DFT results

Task: estimate the vdW-DF-cx result for TlPt2Se3 (P-3m1).
Answer: enthalpy of formation -0.4 eV per atom

Task: estimate the r2SCAN+rVV10 result for Cs3I2Cl3 (P4/mmm).
Answer: enthalpy of formation -1.7 eV per atom

Task: estimate the r2SCAN+U result for FrFeF3 (C2/c).
Answer: enthalpy of formation -2.7 eV per atom

Task: estimate the r2SCAN result for CmTaO4 (P2/c).
Answer: enthalpy of formation -3.4 eV per atom